First-principles data

According to harmonic transition-state theory on rev-vdW-DF2, decomposition of adsorbed Al(CH3)F2 to adsorbed AlF2 and adsorbed CH3 on the Rh(211) surface (remark: this method missed its lab check on barriers) has a 200 °C forward rate constant, log10(k/s⁻¹) of 12.5, a 300 °C forward rate constant, log10(k/s⁻¹) of 12.4, a 400 °C forward rate constant, log10(k/s⁻¹) of 12.4, a log10 of the reverse rate constant in s⁻¹ at 300 °C, per site at unit coverages of 7.3 and a log₁₀ of the surface reaction probability per collision from the gas phase at 300 °C of 0.0.
According to HSE06 on r²SCAN geometries, S_Te at the (111) CTB in zinc telluride (F-43m, cubic) (rotation twin, q = 0) (remark: not checked against measurements) has a segregation energy at the site closest to the fault plane (negative = bound) of 0.006 eV and an E_seg at the most stable site near the fault, negative for binding of 0.001 eV.
At the r²SCAN on r²SCAN+rVV10 geometries level, a Cl atom (bonded to Ge; Cl-Ge 2.13 Å; one of 3 alike) of intact adsorbed GeCl4 on amorphous Al2O3 with a surface OH density of 7.2 nm⁻² (at a coverage of 0.90/nm²) (remark: one small patch, and a learned potential made the glass; the surface is metastable, as it has a lower form; a bond of the surface opens) shows an initial-state Bader charge of Cl (no core hole) of -0.51 e, a QTAIM charge of Cl in the presence of the core hole, including the hole's charge of 0.15 e, a number of electrons gained by the adsorbate on core-hole formation from Bader analysis, which overestimates the charge transfer of 0.12 and a max–min spread in initial-state Cl 2p3/2 chemical shifts among like atoms of 0.11 eV.
According to r²SCAN-D4//ωB97X-D3(BJ), the gas-phase dissociation BMe2Et → BMe2 + C2H5 (remark: not checked against measurements) has a BDE(0 K) of 3.88 eV.
At the RPBE level, indium phosphide (F-43m, cubic) ((111)[1-10] shear loading, all other σij = 0) shows a τ_true(γ = 36.8%) of 4.88 GPa and a τ_true(γ = 38.5%) of 4.67 GPa.
According to PBEsol, Ge-doped tetragonal ZrO2 (P42/nmc) with 6.25% of the cation sites substituted (polar-phase (111) in-plane lattice, ε∥ = +2%, this phase in its lowest-energy epitaxial orientation, single quasirandom Zr30Ge2O64 supercell) (remark: not checked against measurements; the tetragonal cell is distorted, and is tetragonal only on average) has a shortest lattice parameter of the pseudocubic cell of 5.078 Å, an intermediate axis length of the pseudocubic unit cell of 5.111 Å and a longest pseudocubic lattice constant of 5.231 Å.
At the harmonic transition-state theory on r²SCAN+rVV10//rev-vdW-DF2 level, the surface step Al(CH3)3* + TaBr5* → Al(CH3)3Br* + TaBr4* on the aluminum-terminated (110) face of Al3Ta (remark: the same calculation in rev-vdW-DF2 missed its lab check on barriers; close to its periodic image, so may depend on the cell's size; only an estimate, as no saddle converged; further bonds break past the saddle) shows a log10 of the forward rate constant in s⁻¹ at 200 °C, per site at unit coverages of 3.7, a log10 of the forward rate constant in s⁻¹ at 300 °C, per site at unit coverages of 5.1, a log10 of the forward rate constant in s⁻¹ at 400 °C, per site at unit coverages of 6.2 and a log10 of the reverse rate constant in s⁻¹ at 300 °C, per site at unit coverages of 0.2.
At the r²SCAN+rVV10 level, one HCl molecule in hydrogenated amorphous silicon carbon nitride (SiCN:H) with 39 at.% H (model composition Si36N22C28H54) (at one cell's bottleneck, in a ring of 9 Si, 6 C and 3 N atoms, centred 2.03 Å from the nearest atom of the undisturbed glass, closest contact H to C 1.95 Å, at the transition state) (remark: the glass is a bond-switching model; for the intact gas, which may also react with the glass; the top is approximate, as no saddle converged) shows a net AIM charge on the molecule of -0.10 e, a molecular bond length d of 1.336 Å, a maximum atomic displacement of the glass of 0.30 Å and a deformation energy of the glass of 0.31 eV.
At the PBEsol ΔSCF on r²SCAN+rVV10 geometries level, a C atom (in C9H21O3Ti; bonded to 3 H and C; one of 6 alike) of the adsorbed product of the step O-H* + Ti(OiPr)4 → O-Ti(OiPr)3* + iPrOH on hydroxylated anatase TiO2(001) at a terminal OH coverage of 4.7 nm⁻² (at a coverage of 0.78/nm²) (remark: its lab check passed, but had no case like this; the real surface's full reconstruction is left out; the product may have lower forms) shows a C 1s core ionization energy (relative to the vacuum level of the surface with no adsorbate, calibrated using one experimental peak) of 289.74 eV.
According to DD-PBE0 on r²SCAN geometries, an Mo atom dissolved interstitially in amorphous Ta2O5 (charge state q = +5, arithmetic mean over cells) (remark: not checked against measurements; a learned potential made the glass; a saddle is unconfirmed; a lower path may be missing) has a ΔE‡ for 10 Å migration from the lowest-energy site of 4.04 eV.
At the transition-state theory on ωB97M-V//r²SCAN+rVV10 with a CCSD(T) cluster correction level, the reaction AlCH3(g) + H* → AlH(CH3)* (insertion in a surface bond) at a surface C atom on H-covered (000-1) surface of 4H-SiC (lateral cell area of 0.98 nm²) (remark: not checked against measurements) shows a log10 r (r in s⁻¹ per free site), from the gas phase at 1 Torr and 1100 °C of -3.0, a log10 r (r in s⁻¹ per free site), from the gas phase at 1 Torr and 1350 °C of -2.0 and a log10 r (r in s⁻¹ per free site), from the gas phase at 1 Torr and 1600 °C of -1.1.
According to scalar-relativistic Hartree-Fock, the isolated neutral Cl–Rh diatomic system (lowest-lying state found, central collision (b = 0), energy in the centre-of-mass frame) (remark: not checked against measurements) has a closest-approach distance at 1000 eV of 0.558 Å and a closest-approach distance at 3000 eV of 0.3816 Å.
According to one-shot HSE06 on r²SCAN+rVV10 orbitals and geometries, a free-standing (100) film of 6 cation layers cut from rock salt (Fm-3m) AlN (bare) (remark: this method missed its lab check; the k-mesh can miss a band edge) has a depth of the bulk valence band maximum below the average of the two surface vacuum levels of 5.39 eV.
According to CCSD(T)//PBE0-D3(BJ), the gas-phase reaction YCp3 + NH3 → YCp2(NH2) + CpH (remark: not checked against measurements; the saddle lies below the separated products; the barrier from the reactants' complex may be much higher) has a ΔH^‡ at 298 K for one step, referenced to isolated reactants of 66.8 kJ/mol.
According to r²SCAN+rVV10, an isolated Co adatom on Cu(100) under 3% biaxial tensile strain (remark: not checked against measurements) has a ΔE_hop, easy direction of 0.692 eV and an Ea (exchange mechanism, adatom with surface atom) of 0.627 eV.
According to ωB97X-D3(BJ), gaseous LaH(NHMe)2 (name: hydridobis(methylamido)lanthanum) has a centre-to-ligand La–H distance of 2.194 Å, a centre-to-ligand La–N distance of 2.281 Å, a hydrogen–lanthanum–nitrogen angle of 118 degrees and a N–La–N interatomic angle of 125 degrees.
At the r²SCAN on r²SCAN+rVV10 geometries level, reacted atomic O (turned into HO2 (with OH from the slab, on Si)) on α-cristobalite SiO2(101) slab with single (Q3) silanols at a coverage of 4.9 nm⁻² (at a coverage of 0.61/nm²) (remark: other products may be lower) shows an adsorbate-induced vacuum level shift relative to the adsorbate-free surface of 0.12 eV.
At the PBEsol + transition-state theory with r²SCAN vibrations level, the Si self-interstitial in Rh2Si (Pnma, orthorhombic) (remark: the same calculation in r2SCAN missed its lab check on diffusion in compounds) shows a log10(D_defect,a / cm² s⁻¹) at 300 °C of -8.4.
According to PBEsol ΔSCF on r²SCAN+rVV10 geometries, a surface Al atom (bonded to 6 Ru and 4 Al, and to Mg of the adsorbate; 0.1 Å below the adsorbate-free surface's top heavy atom) beside reacted MgCp2 (split into C5H5Mg (on Al and Ru) and C5H5 (on Ru)) on clean RuAl(110) (at a coverage of 1.00/nm²) (remark: its lab check passed, but had no case like this; other products may be lower) has an aluminum 2p3/2 core-electron binding energy shift (ΔCEBE) from the same level in the substrate of 0.10 eV.
According to r2SCAN, rocksalt hafnium nitride (remark: not checked against measurements) has a product of bulk resistivity and electron mean free path, ρ₀λ, for constant mean free path of 6.58 ×10⁻¹⁶ Ω m².
According to HSE06, a silicon dangling bond back-bonded to three silicon atoms near the interface of HfO2 with Si(001) (0.7 Å into the Si from interface 2, the lower (001) face of Si against HfO2, total charge 0, reaction: Si• + HCl → Si-Cl + H) (remark: one path at one site in one model; the bonds that change differ from those named; the released atom ends up bonded, not free; an end point may not be fully relaxed; the products have a lower arrangement; not checked against measurements) has a relative energy of the final state (zero: separated neutral dangling bond and HCl gas molecule) of -0.50 eV.
According to B3LYP-D4/C-PCM, the first intermediate in the aqueous cleavage of the Ge-H bond of Ge(SiH3)(OH)2-H (a cluster model of SiGe) by OH⁻ (3 further explicit waters, etchant at 1 mol/L, associative path; at this point: adduct) has an internuclear distance of the scissile Ge–H bond to the leaving group of 1.542 Å.
According to ωB97M-V//ωB97X-D3(BJ), the electron-induced heterolytic cleavage PdOCl → PdCl⁺ + O⁻ in the gas phase (remark: not checked against measurements; unsure, as CCSD(T) disagrees) has a minimum energy thermochemically required for the reaction at 0 K of 10.53 eV.
At the transition-state theory on r²SCAN+rVV10 level, the reaction Ru(dmpd)2 → C14H21Ru* + H* (by C-H scission; Ru(dmpd)2 = bis(2,4-dimethylpentadienyl)ruthenium) at a full inhibitor layer of acetic acid (bound by AcOH → C2H3O2* + ½ H2; 7.6 per nm²) on bare ruthenium(0001) (1.57 nm² slab cell, gas phase at 10 Pa) (remark: not checked against measurements; from a constrained structure, not a true saddle; the final products' energy is unknown; the inhibitors move aside, over an unknown barrier; with estimated vibrations) shows a log₁₀ of the net reaction rate per surface site (s⁻¹) at 150 °C, side reactions ignored of -47.3, a log₁₀ of the net reaction rate per surface site (s⁻¹) at 250 °C, side reactions ignored of -38.8 and a log₁₀ of the net reaction rate per surface site (s⁻¹) at 350 °C, side reactions ignored of -33.0.